bare β-Si3N4(0001), N atom (in C8H21N2Si; bonded to 2 C and Si, and to Si of the surface) of reacted SiH2(NEt2)2 (split into C8H21N2Si (on N and Si) and H (on Si)), coverage 0.67 per nm²; r2SCAN ΔSCF on r2SCAN+rVV10 geometries (remark: its lab check passed, but had no case like this; the surface is metastable, as it has a lower form; other products may be lower); N 1s core ionization energy (relative to the vacuum level of the surface with no adsorbate, calibrated using one experimental peak): 405.90 eV; N 1s core-level shift with respect to the substrate line: 3.27 eV; initial-state contribution to the N 1s core-level shift relative to the substrate peak: 3.19 eV; final-state relaxation term in BE(N 1s) − BE(substrate N 1s): 0.08 eV